First-principles data

Sr2Ta2O7 (010) (space group No. 36), terminated by Sr over O, from the bulk band edges
functional: HSE06 hybrid DFT
electron affinity: 3.01 eV

Cu2Al2SeS3 (space group C2), Mg on Cu's site
functional: r²SCAN with HSE06 band edges
0–0 transition energy for hole capture starting from charge state -1: 2.08 eV
reorganisation energy λ for hole capture by a centre of charge -1: 0.63 eV
mean phonon energy E_ph for capture of a hole by the -1 charge state: 32 meV
classical nonradiative hole-trapping barrier (defect charge -1 before capture): 0.83 eV
luminescence band maximum for radiative capture of a hole by the defect with charge -1: 1.45 eV
PL band width W(300 K) for hole capture by the -1 state: 0.45 eV

Cs5Cd2Tl11 (space group Amm2), (011) surface, ending in Cs over Cs and Tl
functional: r2SCAN meta-GGA
work function: 1.65 eV

double perovskite Ca2AlTaO6 (10-1), terminated by half a plane of O over half a plane of O, O, Ca2AlTa, O and 2 O
functional: r2SCAN meta-GGA
outward relaxation of surface O atoms relative to the slab center: -0.15 angstrom

Mn7Pd9 (space group I4/mmm), (101) surface, ending in 2 Pd over 2 Mn
functional: r2SCAN meta-GGA
work function: 4.16 eV

alpha-quartz GeO2 (space group P3121), Hf on Ge's site next to a vacancy of Ge
functional: HSE06 hybrid DFT
(-/0) defect level above the top of the valence band: 3.01 eV
(-/0) defect level below the bottom of the conduction band: 2.46 eV

Sc4C5 (space group Pbam), (010) surface, ending in Sc over C and Sc
functional: r2SCAN meta-GGA
work function: 3.24 eV

Sc5GeSe5 (010) (space group No. 12), terminated by Sc5GeSe5 over Sc5GeSe5
functional: r2SCAN meta-GGA
surface energy: 0.54 J m-2

Sr2GaNbO6 (space group No. 87), Ga-on-Sr antisite (Ga_Sr)
functional: r²SCAN with HSE06 band edges
(-/+) defect level above the top of the valence band: 3.04 eV
(-/+) defect level below the bottom of the conduction band: 1.92 eV

SeO2 (001) (space group No. 19), terminated by O over Se
functional: r²SCAN+rVV10
average surface stress (f_xx + f_yy)/2 (positive in tension): -0.3 N/m

LiMg4Os2H13 (space group No. 194), interstitial H (H_i), at the chemical potentials of the host's decomposition phases
functional: r²SCAN with HSE06 band edges
defect formation energy at mid-gap: 0.85 eV

ordered Hf0.5Zr0.5O2 (space group No. 7), vacancy-vacancy pair (V_Zr–V_O), alloy with ordered site occupancy
functional: HSE06 hybrid DFT
remark: the host may rearrange around v_O–v_Zr(0)
(2-/0) defect level above the top of the valence band: 1.51 eV
(2-/0) defect level below the bottom of the conduction band: 4.07 eV

RuMo2Se4 (space group P-1), P on Se's site, site 2i at 0.37 0.63 0.27, in the growth that favours it most
functional: r²SCAN with HSE06 band edges
formation energy (charge 0, Fermi level at VBM): 1.53 eV
formation energy (charge -1, Fermi level at VBM): 1.58 eV

K2Co(HPO3)2·2H2O (001) (space group No. 12), terminated by H over O
functional: r²SCAN+U
average surface stress (f_xx + f_yy)/2 (positive in tension): 0.1 N/m

HoCuS2 (100) (space group No. 62), terminated by S over Ho, from the bulk band edges
functional: r2SCAN meta-GGA
remark: 4f levels left out
ionization potential: 5.66 eV

zinc-blende SiGe (space group F-43m), P on Si's site next to a vacancy of Si, an ordered alloy
functional: HSE06 hybrid DFT
remark: P_Si–v_Si can rearrange into a lower defect; another spin is within 0.1 eV
M_tot (q = 0): 1 μB

Ba2SnSbSe5 (100) (space group No. 36), terminated by half a plane of Ba2SnSbSe5 over Ba2SnSbSe5
functional: r²SCAN+rVV10
average surface stress (f_xx + f_yy)/2 (positive in tension): -0.1 N/m

KErO2 (space group No. 166), K vacancy (V_K)
functional: r²SCAN with HSE06 band edges
remark: further charges may be stable; 4f levels left out
(-/0) defect level above the top of the valence band: 0.95 eV
(-/0) defect level below the bottom of the conduction band: 4.69 eV

alpha-quartz SiO2, Zr-Zr pair (Zr_Si–Zr_Si)
functional: HSE06 hybrid DFT
remark: shallow levels aren't counted
highest stable charge state: 1 e
lowest stable q: -1 e

sapphire (Al2O3), H-C pair (H_i–C_Al)
functional: r2SCAN meta-GGA
remark: C_Al–H_i(+2) may not be converged
(0/2+) defect level above the top of the valence band: 2.53 eV

Ru3IrO8 (space group No. 71), O vacancy migration, path: the easiest
functional: r²SCAN on a learned potential's paths
activation energy for migration: 2.03 eV

CrRu6Al5 (010) (space group No. 65), terminated by Ru2Al2 over CrRu2Al
functional: r2SCAN meta-GGA
surface energy: 2.42 J m-2

rock salt PbTe, Sb atom occupying a Te lattice site (Sb_Te)
functional: r²SCAN+rVV10 with HSE06 band edges
(-/0) defect level above the top of the valence band: 0.00 eV
(-/0) defect level below the bottom of the conduction band: 1.15 eV

zinc-blende CdTe (space group F-43m), Cl on Te's site next to Ga on Cd's site
functional: HSE06 hybrid DFT
pair binding energy (energy released on pairing) for Cl_Te^{•} + Ga_Cd^{•} → (Cl_Te-Ga_Cd)^{••}: -0.37 eV
pair binding energy (energy released on pairing) for Cl_Te^{•} + Ga_Cd^{•} + 2 e⁻ → (Cl_Te-Ga_Cd)^{×}: 0.69 eV